{"compound": "wurtzite-stannite Cu2CdGeSe4", "system": "neutral point defect V(Cu), Cu-rich", "method": "DFT (r2SCAN)", "defect formation energy [eV]": 0.20}
{"compound": "In8Sb(AsF6)7F6", "space_group": "R-3", "method": "DFT (r2SCAN)", "net moment [μB/atom]": 0.00}
{"compound": "Ca16SnSi7O32", "space_group": "P1", "system": "no spin", "method": "DFT (r2SCAN)", "energy of formation [eV/atom]": -3.21}
{"compound": "alpha-cristobalite SiO2", "space_group": "P41212", "method": "DFT (r2SCAN)", "depth of the self-trapped hole's level [eV]": 1.87, "hole self-trapping energy [eV]": 0.60}
{"compound": "zinc-blende BeSe", "space_group": "F-43m", "method": "r2SCAN+rVV10", "mean electron mass [m_e]": 0.35}
{"compound": "BeGeP2", "space_group": "I-42d", "method": "hybrid DFT (HSE06)", "theoretical least direct gap [eV]": 1.90, "theoretical band gap with spin-orbit coupling [eV]": 1.56, "density [g/cm³]": 3.43, "energy above competing phases [meV/atom]": -39}
{"compound": "Fe5(PO4)4", "space_group": "P-1", "method": "hybrid DFT (HSE06)", "net moment [μB/atom]": 0.00}
{"compound": "Mn5Co2", "space_group": "R-3m", "method": "DFT (r2SCAN)", "volume [Å³/atom]": 12.7}
{"compound": "Ag5Hg4P8Cl5", "space_group": "C2/m", "method": "hybrid DFT (HSE06)", "theoretical least direct gap [eV]": 2.22, "theoretical band gap with spin-orbit coupling [eV]": 1.91}
{"compound": "CaZn2P2", "space_group": "P-3m1", "method": "G0W0 with spin-orbit coupling", "theoretical band gap [eV]": 1.76}
{"compound": "Bi2SiO5", "space_group": "Cmc21", "method": "r2SCAN+D4", "energy of formation [eV/atom]": -2.04}
{"compound": "Rh3Si4(201) surface", "space_group": "Pnma", "method": "DFT (r2SCAN)", "surface energy [J/m2]": 1.73}